First-principles data

We ran DFT-PBEsol on YPd in Cmcm and found that its N(E) within ~0.2 eV of E$_{F}$ is 0.664 states/eV per atom, its ⟨v$_{F}$⟩ is 4.683 10⁵ m/s, its direction-averaged Drude plasma frequency is 4.721 eV and its (ρλ)_avg over directions is 12.25 10⁻¹⁶ Ω m².
We ran HISS on ZrMoPt$_{4}$ in Pmmm and found that its N(E) within ~0.2 eV of E$_{F}$ is 0.396 states/eV per atom.